1. tetragonal IrO2 (P42/mnm, #136), Mg replacing Ir (Mg_Ir), chemical-potential range limited by precipitation of the pure elements or by vacancies forming spontaneously, without other compounds as competing phases: optB86b-vdW on r²SCAN geometries (remark: not checked against measurements) solution energy of Mg under Ir-rich conditions, relative to bulk Mg -4.12 eV, solution energy of Mg under O-rich conditions, relative to bulk Mg -6.96 eV
2. NbSi2 (P6222), Re on Nb's site: r²SCAN (remark: not checked against measurements) solution energy of Re relative to bulk Re and bulk Nb 0.91 eV
3. ScAl (Pm-3m), Ag on Al's site: PBEsol on r²SCAN geometries (remark: not checked against measurements) solution energy of Ag relative to bulk Ag and bulk Al 0.38 eV
4. hexagonal TaSi2 (P6222, #180), Nb replacing Si (Nb_Si), chemical-potential range limited by precipitation of the pure elements or by vacancies forming spontaneously, without other compounds as competing phases: optB86b-vdW on r²SCAN geometries (remark: not checked against measurements) solution energy of Nb under Ta-rich conditions, relative to bulk Nb 1.28 eV, solution energy of Nb under Si-rich conditions, relative to bulk Nb 1.96 eV
5. orthorhombic TiSi2 (Cmcm, #63), Ir replacing Si (Ir_Si), lowest of the nonequivalent sites, elemental-reference or zero-vacancy-energy bounds for the rich limits, equilibrium with other compounds disregarded: RPBE on r²SCAN geometries (remark: not checked against measurements) solution energy of Ir under Ti-rich conditions, relative to bulk Ir -1.28 eV, solution energy of Ir under Si-rich conditions, relative to bulk Ir -0.60 eV
6. cubic ZrN (Fm-3m, #225), Ar bound to the N vacancy, Ar neighbors: 6 Zr + 12 N, incl. vacancy formation energy, μ(Ar) from Ar(g), μ(N) from elemental N: r²SCAN (remark: not checked against measurements) E_sol (no ZPE) 11.68 eV, heat of solution with zero-point correction 11.73 eV
7. tetragonal TiAlN2 (I41/amd, #141), Bi replacing N (Bi_N), ordered alloy: RPBE on r²SCAN geometries (remark: not checked against measurements) solution energy of Bi relative to bulk Bi and N2 13.25 eV
8. NbB2 (P6/mmm), F trapped at a vacancy of B, F next to 1 B, including the vacancy's formation, F taken from HF with release of H2, removed B referred to the pure element: PBEsol on rescaled r²SCAN geometries (remark: not checked against measurements; the real crystal is probably full of vacancies, unlike this ideal one) E_sol (no ZPE) 4.45 eV, zero-point-corrected dissolution energy (zero-point term from r²SCAN) 4.41 eV
9. cubic W (Im-3m, #229), substitutional K dopant (K_W): RPBE on r²SCAN geometries (remark: not checked against measurements) solution energy of K relative to bulk K 7.70 eV
10. cubic HfC (Fm-3m, #225), interstitial Ni (Ni_i): optB86b-vdW on r²SCAN geometries (remark: not checked against measurements) solution energy of Ni relative to bulk Ni 4.98 eV
11. isolated Ir atom dissolved in low-density a-SiO2, charge q = -1, E_F − E_VBM = E_g/2, mean of the per-cell minimum-energy sites: PBEsol on r²SCAN geometries (remark: not checked against measurements; the glass is a bond-switching model) E_sol (ref. bulk Ir) 5.82 eV, E_sol (ref. free Ir atom) -2.56 eV
12. cubic OsAl (Pm-3m, #221), Y replacing Os (Y_Os), chemical-potential range limited by precipitation of the pure elements or by vacancies forming spontaneously, without other compounds as competing phases: RPBE on r²SCAN geometries (remark: not checked against measurements) solution energy of Y under Os-rich conditions, relative to bulk Y 1.35 eV, solution energy of Y under Al-rich conditions, relative to bulk Y 0.63 eV